Calculated properties

compound, system, method, remark, result
reaction HCl* → Cl* + H* on Si-terminated C54-TiSi2(111) precovered with 7.3 Cl per nm², 1.36 nm² surface supercell, harmonic transition-state theory on r2SCAN+rVV10//rev-vdW-DF2, "the same calculation in rev-vdW-DF2 missed its lab check on clean surfaces' barriers; the surface itself rearranges; an adsorbed state may be short-lived; the layer has a lower arrangement that the search missed; counts from the reactant's rearranged layer; the top may be too high, as its layer is in a higher form than the reactant's; may include a further rebuilding of the surface", "300 °C reverse rate constant per site at unit coverages, log10(k/s⁻¹) 1.7"
"loss of one I atom from adsorbed SiClI3 to the surface, forming SiClI2* and I*, on Si-terminated TaSi2(10-12)", -, harmonic transition-state theory on RPBE//rev-vdW-DF2, the surface itself rearranges, "300 °C reverse rate constant per site at unit coverages, log10(k/s⁻¹) 1.1"
Ru(C2H5)Cl3* → RuCl3* + C2H5* on Al-terminated RuAl(100), -, harmonic transition-state theory on RPBE//rev-vdW-DF2, a bond is so stretched that an adsorbate may be little more than its pieces, "300 °C reverse rate constant per site at unit coverages, log10(k/s⁻¹) 1.7"
reaction cyclo[C(CH3)CH2CH2CHCH]* → MeCpH* + H* on Sc/Si-terminated ScSi(010) (axes c < a < b), MeCpH: 1-methylcyclopentadiene, harmonic transition-state theory on r2SCAN+rVV10//rev-vdW-DF2, "the same calculation in rev-vdW-DF2 missed its lab check on barriers; the barrier may be too low, as DFT didn't follow the whole path", "300 °C reverse rate constant per site at unit coverages, log10(k/s⁻¹) 6.0"
surface reaction BHCl_ads → BCl_ads + H_ads on single-crystal Ru(0001), -, harmonic transition-state theory on r2SCAN+rVV10//rev-vdW-DF2, the same calculation in rev-vdW-DF2 missed its lab check on barriers, "300 °C reverse rate constant per site at unit coverages, log10(k/s⁻¹) 10.6"
dissociation of adsorbed HF into F* and H* on Ir(211) at a F precoverage of 14.6 nm⁻², 1.09 nm² surface supercell, harmonic transition-state theory on rev-vdW-DF2, "this method missed its lab check on clean surfaces' barriers; the layer rearranges into a higher form than its reference, and a lower one may exist; the layer has a lower arrangement that the search missed; only an estimate, as no saddle converged", "300 °C reverse rate constant per site at unit coverages, log10(k/s⁻¹) 8.9"
SiI4* → SiI3* + I* on the Si-terminated tetragonal MoSi2(112) surface, -, harmonic transition-state theory on r2SCAN+rVV10//rev-vdW-DF2, the same calculation in rev-vdW-DF2 missed its lab check on barriers; the saddle is mainly another motion than the bond's breaking, "300 °C reverse rate constant per site at unit coverages, log10(k/s⁻¹) 0.3; base-10 logarithm of the reactive sticking coefficient at 300 °C 0.0"
reaction Mo((CH3)3CNH)(NH)* → Mo((CH3)3CN)(NH)* + H* on Mo/N-terminated β-Mo2N(001), -, harmonic transition-state theory on rev-vdW-DF2, "this method missed its lab check on barriers; the program warned about an electronic state; the barrier may be too low, as DFT didn't follow the whole path", "300 °C reverse rate constant per site at unit coverages, log10(k/s⁻¹) 2.0"
reaction Rh(EtCp)(CO)2* → Rh(cyclo[C(CHCH3)CHCHCHCH])(CO)2* + H* on Rh(111), -, harmonic transition-state theory on rev-vdW-DF2, this method missed its lab check on barriers; a ligand is bound by another atom than usual; it probably has a faster way to split, "300 °C reverse rate constant per site at unit coverages, log10(k/s⁻¹) 2.3"
CH_ad → Cad + H_ad on Co/Si-terminated CoSi(100), -, harmonic transition-state theory on r2SCAN+rVV10//rev-vdW-DF2, the same calculation in rev-vdW-DF2 missed its lab check on barriers; the surface itself rearranges; the slab's lower magnetic state isn't used, "300 °C reverse rate constant per site at unit coverages, log10(k/s⁻¹) 7.1"
"loss of one O atom from adsorbed MoO2 to the Mo(110) surface, leaving MoO* and O*, at an oxygen precoverage of 10.7 atoms per nm²", 1.12 nm² surface supercell, harmonic transition-state theory on RPBE//rev-vdW-DF2, "the layer rearranges into a higher form than its reference, and a lower one may exist; an adsorbed state may be short-lived; the layer has a lower arrangement that the search missed; the barrier may be too high, as the path starts above the reactants' lowest state; the saddle has no imaginary mode on a rigid slab; the barrier may be too low, as DFT didn't follow the whole path", "300 °C reverse rate constant per site at unit coverages, log10(k/s⁻¹) -3.1"
*SiI2OCH(CH2N(CH3)2)(CH3) dissociation to *dmap + *SiI2 on the Ni termination of δ-Ni2Si(100) (unit cell with b < a < c), dmap: 1-dimethylamino-2-propoxide, harmonic transition-state theory on RPBE//rev-vdW-DF2, "a bond is so stretched that an adsorbate may be little more than its pieces; a lower path, on which other bonds change too, may exist", "300 °C reverse rate constant per site at unit coverages, log10(k/s⁻¹) 4.2"
Al(CH3)2Cl* + TiI4* → Al(CH3)2ClI* + TiI3* on Al3Ti(110) (Al termination), -, harmonic transition-state theory on RPBE//rev-vdW-DF2, "close to its periodic image, so may depend on the cell's size; only an estimate, as no saddle converged", "300 °C reverse rate constant per site at unit coverages, log10(k/s⁻¹) 4.9"
surface reaction CNH2* → CNH* + H* on the Si-terminated PtSi(011) surface (axes b < a < c), -, harmonic transition-state theory on RPBE//rev-vdW-DF2, -, "300 °C reverse rate constant per site at unit coverages, log10(k/s⁻¹) 3.5"
Al(C2H5)2* + TiI4* ⟶ Al(C2H5)2I* + TiI3* step at the Al-terminated γ-TiAl (110) slab, -, harmonic transition-state theory on rev-vdW-DF2, "this method missed its lab check on barriers; the saddle has no imaginary mode on a rigid slab; the program warned about an electronic state; close to its periodic image, so may depend on the cell's size; a reactant or product has no intact minimum", "300 °C reverse rate constant per site at unit coverages, log10(k/s⁻¹) 12.5"
the reaction CH2C(CH)CH2* → CH2CCH2* + CH* on Si-terminated tetragonal WSi2(112), -, harmonic transition-state theory on rev-vdW-DF2, "this method missed its lab check on barriers; the surface itself rearranges; the barrier may be too low, as DFT didn't follow the whole path", "300 °C reverse rate constant per site at unit coverages, log10(k/s⁻¹) 1.6"